We ran DFT (PBEsol) on a neutral Te monovacancy (V_Te) in BeGeCTe in I212121 (biaxial ε∥ = +3%, (010) plane in the ordered lattice's basis, cell size 32 atoms) (remark: doubtful: the average over energy may be far from the value at the Fermi level itself, and can even change the other way) and found that its D(E) averaged from about 0.4 eV below to about 0.4 eV above EF is 0.234 states/eV per atom. We ran DFT (PBEsol) on P at the N position (P_N) in Ti2Mo2CN in I-4m2 (on 1 of 5 sublattice sites) and found that its D(E) averaged from about 0.4 eV below to about 0.4 eV above EF is 0.682 states/eV per atom. We ran DFT (PBEsol) on Ag at the Ni position (Ag_Ni) in Ru2Ni in P-3m1 (25% Ag doping) and found that its D(E) averaged from about 0.4 eV below to about 0.4 eV above EF is 1.200 states/eV per atom. We ran DFT (PBEsol) on Ag3Cu2In in P-6m2 and found that its D(E) averaged from about 0.4 eV below to about 0.4 eV above EF is 0.282 states/eV per atom. When As at the N position (As_N) (site 4 of 4) in Hf4ZrCN4 in R3m (6.25% As doping) is calculated with DFT (PBE), the D(E) averaged from about 0.4 eV below to about 0.4 eV above EF is 0.294 states/eV per atom. When a neutral Pt monovacancy (V_Pt) (site 1 of 2) in BaSrPt2Sb6 in C2 (30-atom host supercell) is calculated with DFT (PBEsol), the D(E) averaged from about 0.4 eV below to about 0.4 eV above EF is 0.452 states/eV per atom. When SrCu2Sb2 in P4/nmm is calculated with DFT (r2SCAN), the D(E) averaged from about 0.4 eV below to about 0.4 eV above EF is 0.274 states/eV per atom. We ran GFN1-xTB (tight binding) on a neutral Si monovacancy (V_Si) (site 1 of 4) in MoSi4C5 in P3m1 (40-atom host supercell) (remark: doubtful: the average over energy may be far from the value at the Fermi level itself, and can even change the other way) and found that its D(E) averaged from about 0.4 eV below to about 0.4 eV above EF is 0.279 states/eV per atom. We ran DFT (PBEsol) on TiTaSi4 in F222 and found that its D(E) averaged from about 0.4 eV below to about 0.4 eV above EF is 0.278 states/eV per atom. We ran DFT (r2SCAN) on a neutral Hf monovacancy (V_Hf) in HfZr2TiSi4 in Pm (32-atom host supercell) and found that its D(E) averaged from about 0.4 eV below to about 0.4 eV above EF is 0.394 states/eV per atom. We ran optB88-vdW on NbMoS2Se2 in P3m1 and found that its D(E) averaged from about 0.4 eV below to about 0.4 eV above EF is 0.426 states/eV per atom. When Al3InSb3N in R3m is calculated with DFT (PBEsol), the D(E) averaged from about 0.4 eV below to about 0.4 eV above EF is 0.306 states/eV per atom and the enthalpy of mixing ΔH_mix from the P-43m end members In4Sb3N and Al4Sb3N is -8.551 meV atom⁻¹. We ran DFT (PBE) on a sheet of NbSe2 and found that its D(E) averaged from about 0.4 eV below to about 0.4 eV above EF is 0.535 states/eV per atom. When a neutral O monovacancy (V_O) (next to 2 Cr and 1 Mn) in CrMnO4 in Cmmm (24-atom host supercell) is calculated with DFT (PBEsol), the D(E) averaged from about 0.4 eV below to about 0.4 eV above EF is 0.414 states/eV per atom, the spin polarization near the Fermi level is -62.23 %, the total magnetization of the cell is 4 μ_B and the largest atomic spin magnetic moment is 2.728 μ_B. We ran DFT (PBE) on Ag at the Rh position (Ag_Rh) in Ru5Rh in Pmm2 (25% Ag doping) and found that its D(E) averaged from about 0.4 eV below to about 0.4 eV above EF is 0.955 states/eV per atom. When L12 FeNi3 in Pm-3m is calculated with DFT (PBEsol), the D(E) averaged from about 0.4 eV below to about 0.4 eV above EF is 0.841 states/eV per atom, the spin polarization near the Fermi level is -57.20 %, the G_VRH is 109.7 GPa, the isotropic Young's modulus in the Voigt–Reuss–Hill (VRH) scheme is 282.9 GPa, the largest atomic spin magnetic moment is 2.842 μ_B and the Poisson's ratio (Voigt–Reuss–Hill average) is 0.289. As measured, it has an ordered moment of 2.99 μB (Cu3Au type, for Fe, ordered state). We ran DFT (PBEsol) on a neutral interstitial O atom (O_i) in cubic ruthenium ditelluride (24-atom host supercell) and found that its D(E) averaged from about 0.4 eV below to about 0.4 eV above EF is 0.126 states/eV per atom. We ran rev-vdW-DF2 on Ga at the W position (Ga_W) in TaWTe4 in P-6m2 (on 1 of 4 sublattice sites) and found that its D(E) averaged from about 0.4 eV below to about 0.4 eV above EF is 0.640 states/eV per atom. When Ta (tantalum metal) in Im-3m is calculated with DFT (PBE), the D(E) averaged from about 0.4 eV below to about 0.4 eV above EF is 1.297 states/eV per atom. When a neutral Ti monovacancy (V_Ti) (site 2 of 2) in Ti4HgPbC2 in P-6m2 (32-atom host supercell) is calculated with AM05, the D(E) averaged from about 0.4 eV below to about 0.4 eV above EF is 0.532 states/eV per atom. When Si2CGe in Cm is calculated with GFN1-xTB (tight binding), the D(E) averaged from about 0.4 eV below to about 0.4 eV above EF is 0.091 states/eV per atom. We ran PBE+D3(BJ) on TaMoS3Te in P3m1 and found that its D(E) averaged from about 0.4 eV below to about 0.4 eV above EF is 0.451 states/eV per atom. When Se at the N position (Se_N) (site 4 of 6) in HfZr4TiN6 in Cm (16.7% Se doping) is calculated with optB88-vdW, the D(E) averaged from about 0.4 eV below to about 0.4 eV above EF is 0.400 states/eV per atom. When a two-dimensional structure of Nb2CS2 is calculated with DFT (r2SCAN), the D(E) averaged from about 0.4 eV below to about 0.4 eV above EF is 0.286 states/eV per atom. We ran DFT (PBEsol) on ordered PtGe0.5Si0.5 in Cm and found that its D(E) averaged from about 0.4 eV below to about 0.4 eV above EF is 0.253 states/eV per atom. When Ag3O4 (silver(II,III) oxide) in P21/c is calculated with DFT (PBE) (remark: doubtful), the D(E) averaged from about 0.4 eV below to about 0.4 eV above EF is 0.410 states/eV per atom. We ran DFT (PBEsol) on Zr substituting for La in LaB6 in Pm-3m (1 in 4) and found that its D(E) averaged from about 0.4 eV below to about 0.4 eV above EF is 0.143 states/eV per atom. When a neutral S vacancy (site 3 of 4) in SnMo3S8 in P-6m2 (36-atom cell) is calculated with PBE+D3(BJ), the D(E) averaged from about 0.4 eV below to about 0.4 eV above EF is 0.163 states/eV per atom. We ran DFT (r2SCAN) on the neutral Te self-interstitial (Te_i) in LaSbTe in P4/nmm (24-atom host supercell) (remark: doubtful) and found that its D(E) averaged from about 0.4 eV below to about 0.4 eV above EF is 0.337 states/eV per atom. When Ti substituting for Mo (site 1 of 2) in delta-MoN in P63mc (1 in 16) is calculated with DFT (PBE), the D(E) averaged from about 0.4 eV below to about 0.4 eV above EF is 0.421 states/eV per atom. We ran DFT (PBE) on rocksalt zirconium monocarbide and found that its D(E) averaged from about 0.4 eV below to about 0.4 eV above EF is 0.159 states/eV per atom and its largest normal-mode wavenumber at the simulation cell's Brillouin-zone center is 532.7 cm⁻¹. When a neutral Ta monovacancy (V_Ta) in ZrTaB4 in P6/mmm (24-atom host supercell) is calculated with DFT (r2SCAN), the D(E) averaged from about 0.4 eV below to about 0.4 eV above EF is 0.121 states/eV per atom.